Calculated properties

Formula  Symmetry  System  Theory  Remark  Total magnetization of the cell [μ_B]  Maximum local spin moment [μ_B]
rocksalt aluminum nitride  -  C atom occupying a N lattice site (CN), 1 of 16 replaced  PBE+D4  doubtful  0.269  0.052
2H-WSe2  P63/mmc  neutral H interstitial, under +0.8% of biaxial strain in the (0001) plane, 24-atom cell  GGA-PBE  doubtful  0.000  0.000